formula  space group  case  functional  frequency of the lowest Γ-point optical mode (negative values denote imaginary frequencies) [cm⁻¹]
ZnSiN2  P3m1  at 9 GPa  MACE-MPA-0 (machine-learned potential)  158.5